First-principles data

Ni3Mn3Ga2 in Pmmm, on the lattice of Ni3Zn3Ga2 | GGA-PBEsol | K$_{0}$ 136 GPa
InBi$_{3}$STe$_{5}$ in Cm | rVV10 | K$_{0}$ 26 GPa
Ti$_{6}$ScInN$_{2}$ in P4/mmm | PET-OMAD-S (machine-learned potential) | K$_{0}$ 145 GPa
ZrW$_{2}$NbC$_{4}$ in C2/m | MACE-MPA-0 (machine-learned potential) | K$_{0}$ 278 GPa
L12 Ni$_{3}$Ge, fixed Mn$_{3}$Ge cell | PET-OMat-S (machine-learned potential) | K$_{0}$ 133 GPa
Ir$_{5}$Al$_{7}$ in P3m1 | SevenNet-0 (machine-learned potential) | K$_{0}$ 228 GPa
Cs$_{3}$TeO$_{4}$F in I4/mcm | r²SCAN | K$_{0}$ 24 GPa
BaSrPb$_{2}$Te$_{4}$ in P2/m | PET-MAD-S 1.6 (machine-learned potential) | K$_{0}$ 36 GPa
Pd2Ge in P4/nmm | r²SCAN | K$_{0}$ 161 GPa
BaLaRu$_{2}$O$_{6}$ in P4/mmm | PET-OMat-S (machine-learned potential) | K$_{0}$ 163 GPa
ZrCdAl$_{2}$ in P4/mmm | MACE-MPA-0 (machine-learned potential) | K$_{0}$ 97 GPa
CsMg$_{2}$Zn$_{2}$As$_{3}$ in Pmmm | SevenNet-l3i5 (machine-learned potential) | K$_{0}$ 29 GPa
Nb in Fd-3m | r²SCAN | K$_{0}$ 176 GPa [observed: Nb (Im-3m): bulk modulus 170.2 GPa (300 K)]
Sr2PtAuGa12 in I4/mmm, on the lattice of Sr2PtAuAl12 | GGA-PBEsol | K$_{0}$ 60 GPa
FeNi$_{3}$S$_{4}$ in P-43m | GGA-PBEsol | K$_{0}$ 55 GPa
V$_{2}$Mo$_{3}$ in R-3m | MACE-MPA-0 (machine-learned potential) | K$_{0}$ 280 GPa